First-principles data

Task: estimate the GGA-PBEsol result for the band of the scissor of NH2 bonded to Si (one mode per cell) at the reacting site before the step N-H* + SiCl4 → N-SiCl3* + HCl on β-Si3N4(0001) with 6.0 NH2 and 6.0 NH per nm² (1.5 nm² cell) (remark: not checked against measurements; rough, from few k-points).
Answer: infrared intensity (per cell, summed over both in-plane directions) 6.0 km/mol

Task: estimate the r2SCAN+rVV10 result for the band of the Si-O stretch of OH bonded to Si (mixed with the motion of the slab's own bonds; 3 modes per cell) at the reacting site before the step O-HfBr3* + H2O → O-HfBr2(OH)* + HBr (earlier: HfBr4 binds at O-H and loses Br as HBr) on α-cristobalite SiO2(101) with 4.9 single silanols per nm² (1.6 nm² cell) (remark: not checked against measurements).
Answer: infrared intensity (per cell, field normal to the surface) 34 km/mol